DFT results

| Crystal | Symmetry | Method | Remark | Energy of mixing from MgZr6Sn and MgSc6Sn in the P-6m2 structure [meV/atom] |
|---|---|---|---|---|
| MgZr₃Sc₃Sn intermetallic | Pm, #6 | rSCAN | doubtful: it includes the strain energy of another functional's geometry | 31.35 |